| compound | space group | measured | method | result |
|---|---|---|---|---|
| Te | Cmmm | Te (amorphous): formation enthalpy = 2.7 kcal/mol (298 K) | PBE | formation enthalpy 0.04 eV atom⁻¹ |
| EuYbBe2Si2 | P-3m1 | - | r2SCAN | average volume per atom 18.6 Å^3/atom |
| MnNi6GeTe | Cmcm | - | r2SCAN+rVV10 | formation enthalpy -0.17 eV atom⁻¹ |
| orthorhombic NaAuSn intermetallic | Pnma | - | PBE | magnetic moment per atom 0.00 Bohr magnetons per atom |
| orthorhombic Eu₂YBe₂Si₄ (europium yttrium beryllium silicide) | Cmmm | - | r2SCAN | modulus of rigidity (G) 71 GPa; E 165 GPa |
| Cs5Rb2Ni2F11 | I4/mmm | - | r2SCAN | magnetic moment per atom 0.00 Bohr magnetons per atom |
| orthorhombic FeBr₂ (iron(II) bromide) | Pnma | FeBr2 (P-3m1): formation enthalpy = -249.8 kJ/mol (298 K) | r2SCAN+U+rVV10 | formation enthalpy -0.82 eV atom⁻¹ |
| CsBi2CuS4 | Cmc21 | - | r2SCAN+rVV10 | ρ 5.96 g/cm3; energy relative to the most stable decomposition products 3 meV atom⁻¹; crystal binding energy relative to isolated atoms 3.46 eV atom⁻¹ |
| BiAlBr6 | P-1 | - | PBE | magnetic moment per atom 0.00 Bohr magnetons per atom |
| CuF2 | P42/n | - | r2SCAN+D4 | calculated E_g 1.12 eV |
| Mn3B4 | Immm | - | r2SCAN | magnetic moment per atom 1.00 Bohr magnetons per atom |
| tetragonal ZnB₂Se₄ | I4̄ | - | r2SCANh | calculated min. direct gap 3.30 eV; ρ 5.13 g/cm3; energy relative to the most stable decomposition products 56 meV atom⁻¹ |